Simulation summary

[r²SCAN] OsAl (space group Pm3̄m, no. 221), freestanding 2.97 nm (110) film, 14 atomic layers, 300 K, current along [001], by projection on atomic spheres: share of the ballistic conductance (layer 1 from the top, Al/Os) = 8.7 %, share of the ballistic conductance (layer 2 from the top, Al/Os) = 7.5 %, share of the ballistic conductance (layer 3 from the top, Al/Os) = 6.1 %, share of the ballistic conductance (layer 4 from the top, Al/Os) = 6.8 %, share of the ballistic conductance (layer 5 from the top, Al/Os) = 7.1 %, share of the ballistic conductance (layer 6 from the top, Al/Os) = 6.9 %